Simulation summary

Within RPBE//r2SCAN+rVV10, the etch step *OH + *OH → *O + H2O(g) (H2O forming from OH and a neighbouring OH; once the site has reacted with 2 HF) on clean β-Ga2O3(010) surface (1.37 nm² supercell) (remark: not checked against measurements; the initial surface may have a lower form; the surface is metastable, as it has a lower form) is found to have an energy change on reaction to the separated products of 2.12 eV.
The reaction O-SiH2(NMe2)* + NH3 → O-SiH2(NH2)* + HNMe2 (co-reactant's ligand exchange; following O-H* + SiH2(NMe2)2 → O-SiH2(NMe2)* + HNMe2; the grafted Si is bonded to one O of the surface) on α-cristobalite SiO2(101) slab with 4.9 single Si–OH groups per square nanometer of surface (1.63 nm² surface cell) was studied in HSE06-D3(BJ)//r2SCAN+rVV10, where its calculated E_LUMO − E_HOMO of the thin slab before the step (surface states counted) equals 6.14 eV, its slab HOMO energy vs. vacuum before reaction equals -7.10 eV, its lowest unoccupied eigenvalue of the slab prior to the step (E_vac = 0) equals -0.96 eV, its calculated final-state band gap Eg of the thin slab (with surface states, without any gas-phase product) equals 6.95 eV, its highest occupied orbital energy E_HOMO of the reacted slab (vacuum level at zero, any gaseous product desorbed) equals -8.05 eV and its lowest unoccupied energy level of the product slab with respect to vacuum, without any gaseous by-product equals -1.10 eV.
Al_Hf near the a-HfO2/a-Al2O3 interface (1.6 Å into the amorphous HfO2 from interface 2, at a site bonded to 7 O, Fermi level at the VBM of amorphous HfO2, against fcc Al and hcp Hf) was studied in HSE (remark: one site in one model; includes a wider rearrangement of the stack; not converged with the cell's size; a hybrid's energy for a metal is a doubtful reference; not checked against measurements), where its formation energy, charge state -1 equals 4.38 eV.
Cleavage fracture on (100) planes in iridium oxide (IrO2) (P4_2/mnm) (structure type: rutile, bulk interlayer distance at the cut: 0.53 Å, termination: O on each side) was studied in r2SCAN+rVV10 on r2SCAN geometries (remark: not checked against measurements; r2SCAN probably overstates the clean faces' magnetism), where its Griffith work of fracture after relaxation in a 1×1 in-plane cell (both fracture surfaces together) equals 5.29 J m-2, its unrelaxed work of separation (both surfaces combined) equals 5.63 J m-2 and its maximum traction under rigid separation (estimated at the r2SCAN peak-traction opening) equals 44.9 GPa.
a bilayer of GaSe-type Ga2SSe (S-Ga-Ga-Se from the bottom) on GaSe-type Ga2SSe (Se-Ga-Ga-S from the bottom) in AbbA BccB stacking (sites lettered from the bottom, anions in capitals) was studied in optB86b-vdW (remark: not checked against measurements), where its valence band maximum with respect to the top-surface vacuum level equals -5.749 eV and its CBM energy referenced to the top-surface vacuum level equals -3.999 eV.
The band of the symmetric N-H stretch of weakly hydrogen-bonded NH2 bonded to two Hf (2 modes per cell) at the reacting site after the step N-H* + HfCl4 → N-HfCl3* + HCl on aminated monoclinic HfO2(001) with surface densities of 3.8 bridging NH2/nm² and 3.8 bridging OH/nm² (1.1 nm² supercell) was studied in r2SCAN+rVV10 (remark: such values missed their lab check in r2SCAN+rVV10; the product may have lower forms; rough for a hydrogen-bonded group), where its anharmonic wavenumber estimated from a Morse potential equals 3287 cm-1.
Within HISS + one-dimensional multiphonon theory with HSE06 coupling, Tc on In's site in bixbyite In2O3 (Ia-3) (on the In site with 6 O neighbours at a mean 2.18 Å, net spin 2 μB at charge +2 and 3 μB at charge +1, in a metastable form at charge +2) (remark: other routes probably dominate; depends on where the coupling is taken; such values missed their lab check badly, and real capture can be far faster) is found to have a direct nonradiative multiphonon electron capture cross section at T = 300 K, initial charge state +2 of 2.3e-20 cm².
the third intermediate in the aqueous cleavage of the Si-O bond of Si(OSiH3)F2-OSiH3 (a cluster model of SiO2) by acid hydrolysis with H3O⁺ (6 further explicit waters, etchant at 1 mol/L, associative path; at this point: adduct) was studied in ωB97M-V/SMD//B3LYP-D4, where its Wiberg bond order (WBO) of the silicon–oxygen bond to the leaving group equals 0.37, its IAO net charge q(Si) of the central atom equals 1.98 e and its IAO charge on the leaving O equals -0.84 e.